First-principles data

1. NaCl-type CdSe, biaxial ε<sub>∥</sub> = +1.2%, (110) plane: DFT (PBEsol) electronic density of states near the Fermi level (within about 0.2 eV) 0.300 states/eV per atom, Fermi velocity averaged over the Fermi surface 4.131 10⁵ m/s, strain energy 2.032 meV/atom, average in-plane stress (σ<sub>xx</sub> + σ<sub>yy</sub>)/2 (tensile > 0) 1.260 GPa
2. Sn2C in Fm-3m: PBEsol+SOC electronic density of states near the Fermi level (within about 0.2 eV) 0.276 states/eV per atom, Fermi velocity averaged over the Fermi surface 7.061 10⁵ m/s
3. CaAg<sub>3</sub>Zn<sub>2</sub> in Cmmm: HSEsol+SOC electronic density of states near the Fermi level (within about 0.2 eV) 0.400 states/eV per atom
4. ordered Pd<sub>4</sub>Te<sub>0.5</sub>S<sub>0.5</sub> in P-4: r²SCAN+SOC electronic density of states near the Fermi level (within about 0.2 eV) 0.459 states/eV per atom
5. MgCuZn in Pm: DFT (PBEsol) electronic density of states near the Fermi level (within about 0.2 eV) 0.237 states/eV per atom, orientationally averaged unscreened plasma frequency 7.165 eV, ⟨ρλ⟩ (orientational average) 10.96 10⁻¹⁶ Ω m²
6. BaOsO<sub>3</sub> in Pm-3m, under an applied pressure of 16 GPa: r2SCAN meta-GGA electronic density of states near the Fermi level (within about 0.2 eV) 0.746 states/eV per atom
7. AgGaTe<sub>2</sub> in R3m, fixed AgInTe<sub>2</sub> cell: HSE03 electronic density of states near the Fermi level (within about 0.2 eV) 0.165 states/eV per atom, Fermi velocity averaged over the Fermi surface 3.125 10⁵ m/s
8. CrB-type TaB: HSE03 electronic density of states near the Fermi level (within about 0.2 eV) 0.196 states/eV per atom, Fermi velocity averaged over the Fermi surface 7.057 10⁵ m/s
9. Mg5Ni in P4/mmm: DFT-LDA electronic density of states near the Fermi level (within about 0.2 eV) 0.423 states/eV per atom
10. SrNbO3 in R-3c: rSCAN electronic density of states near the Fermi level (within about 0.2 eV) 0.264 states/eV per atom
11. HfMoInN in P-3m1: mBEEF electronic density of states near the Fermi level (within about 0.2 eV) 0.660 states/eV per atom
12. HfTiWPd in P4mm, on the lattice of HfTiNbPd: AM05+SOC electronic density of states near the Fermi level (within about 0.2 eV) 0.745 states/eV per atom, Fermi velocity averaged over the Fermi surface 3.590 10⁵ m/s
13. Lu<sub>3</sub>GaC in Pm-3m: HSE06 hybrid DFT electronic density of states near the Fermi level (within about 0.2 eV) 0.077 states/eV per atom
14. Nb<sub>5</sub>Ga in P2/m, +0.75% axial strain in the [100] direction: DFT-LDA electronic density of states near the Fermi level (within about 0.2 eV) 0.876 states/eV per atom
15. WPtAu in I4mm: r²SCAN+rVV10 electronic density of states near the Fermi level (within about 0.2 eV) 0.482 states/eV per atom, Fermi velocity averaged over the Fermi surface 6.022 10⁵ m/s, orientationally averaged unscreened plasma frequency 5.864 eV, bare in-plane plasma frequency ω<sub>p</sub>,ab 6.248 eV, ⟨ρλ⟩ (orientational average) 10.05 10⁻¹⁶ Ω m², product of resistivity and electron mean free path in the ab plane 8.915 10⁻¹⁶ Ω m²
16. ordered Ba<sub>0.5</sub>Ca<sub>0.5</sub>AuAg in P-3m1, under an applied pressure of 8 GPa: DFT-LDA electronic density of states near the Fermi level (within about 0.2 eV) 0.309 states/eV per atom
17. Y<sub>3</sub>PdAg<sub>2</sub> in P4/mmm, under an applied pressure of 0.5 GPa: HSE06 hybrid DFT electronic density of states near the Fermi level (within about 0.2 eV) 0.642 states/eV per atom
18. Hf<sub>2</sub>Ti<sub>2</sub>O in P4/mmm, -1% axial strain in the [110] direction: PBEsol+U electronic density of states near the Fermi level (within about 0.2 eV) 0.717 states/eV per atom, strain energy 1.252 meV/atom, stress along the uniaxial loading direction (positive for tension) -2.259 GPa
19. Sc<sub>2</sub>ZnSb in Amm2, fixed Y<sub>2</sub>ZnSb cell: LDA (VWN) electronic density of states near the Fermi level (within about 0.2 eV) 0.951 states/eV per atom, Fermi velocity averaged over the Fermi surface 2.634 10⁵ m/s
20. VNbCSn in P-6m2: LDA (VWN) electronic density of states near the Fermi level (within about 0.2 eV) 0.592 states/eV per atom
21. Ni<sub>5</sub>SbTe<sub>2</sub> in I4/mmm: DFT-LDA electronic density of states near the Fermi level (within about 0.2 eV) 0.702 states/eV per atom
22. ordered Ga<sub>0.5</sub>Al<sub>0.5</sub>O in R-3m: rev-vdW-DF2 electronic density of states near the Fermi level (within about 0.2 eV) 0.042 states/eV per atom
23. Ga<sub>2</sub>Al<sub>2</sub>N<sub>3</sub>P in P3m1, ε<sub>biax</sub> = +1.6% in the (0001) plane, all other strains zero: DFT (PBEsol) electronic density of states near the Fermi level (within about 0.2 eV) 0.048 states/eV per atom, strain energy 6.987 meV/atom, average in-plane stress (σ<sub>xx</sub> + σ<sub>yy</sub>)/2 (tensile > 0) 5.298 GPa
24. PtAu3 in C2/m, +2.4% biaxial strain in the (001) plane, other dimensions held: DFT-LDA (remark: doubtful: the average over energy may be far from the value at the Fermi level itself, and can even change the other way) electronic density of states near the Fermi level (within about 0.2 eV) 0.412 states/eV per atom
25. Ru<sub>2</sub>IrAg in Pmmm: HSE06 hybrid DFT electronic density of states near the Fermi level (within about 0.2 eV) 0.810 states/eV per atom, Fermi velocity averaged over the Fermi surface 4.482 10⁵ m/s
26. SrZnO2 in P4/mmm: WC electronic density of states near the Fermi level (within about 0.2 eV) 0.087 states/eV per atom
27. Ti<sub>3</sub>Te in Pm-3n: DFT-LDA electronic density of states near the Fermi level (within about 0.2 eV) 1.477 states/eV per atom
28. NbS<sub>2</sub> in P4<sub>2</sub>/mnm, under an applied pressure of 2.5 GPa: OFR2 electronic density of states near the Fermi level (within about 0.2 eV) 0.528 states/eV per atom
29. TiPt2Se3Te3 in P3m1: rev-vdW-DF2 electronic density of states near the Fermi level (within about 0.2 eV) 0.324 states/eV per atom
30. Ga4N3As in P3m1, +1.5% uniaxial strain along [1-100]: r2SCAN meta-GGA electronic density of states near the Fermi level (within about 0.2 eV) 0.078 states/eV per atom, strain energy 1.581 meV/atom, stress along the uniaxial loading direction (positive for tension) 2.716 GPa
31. B2 NiAl in Pm-3m, shear strain of +4.5% between the [001] and [110] directions: r²SCAN+rVV10 electronic density of states near the Fermi level (within about 0.2 eV) 0.400 states/eV per atom, Fermi velocity averaged over the Fermi surface 7.243 10⁵ m/s, strain energy 10.69 meV/atom, shear stress τ 6.442 GPa
32. V<sub>5</sub>Ga in Cmmm: r²SCAN+D3(BJ)-ATM electronic density of states near the Fermi level (within about 0.2 eV) 0.935 states/eV per atom